DFT results

* SnS2, sheet: DFT (PBE) electron affinity 5.2 eV
* TiO2 in Pnma, +4.5% (010) biaxial strain: MACE-MPA-0 (machine-learned potential) (remark: doubtful) energy relative to the unstrained cell 40.04 meV/atom, mean in-plane stress, positive in tension 7.841 GPa